First-principles data

DFT (PBEsol) predicts that Fe2CoAl (space group Immm) has a current-weighted carrier mean free path ℓ (300 K) of 11 nm and a current spin polarization (majority spin positive) of 57 %.
DFT (PBEsol) predicts that PdMnAs (space group P-62m) has a current-weighted carrier mean free path ℓ (300 K) of 3.4 nm and a current spin polarization (majority spin positive) of 61 %.
DFT (PBEsol) gives monoclinic Cr₃Te₄ a current-weighted carrier mean free path ℓ (300 K) of 6.4 nm and a current spin polarization (majority spin positive) of 13 %.
DFT (PBEsol) gives PtNi (space group I4₁/amd) a current-weighted carrier mean free path ℓ (300 K) of 26 nm and a current spin polarization (majority spin positive) of 53 %.
DFT (PBEsol) predicts that MgCu2-type Fe₂Zr has a current-weighted carrier mean free path ℓ (300 K) of 5.8 nm and a current spin polarization (majority spin positive) of 38 %.
DFT (PBEsol) predicts that NiAs-type manganese bismuth has a current-weighted carrier mean free path ℓ (300 K) of 10 nm and a current spin polarization (majority spin positive) of 58 %.
DFT (PBEsol) gives CoFe (space group Fd-3m) a current-weighted carrier mean free path ℓ (300 K) of 50 nm and a current spin polarization (majority spin positive) of 90 %.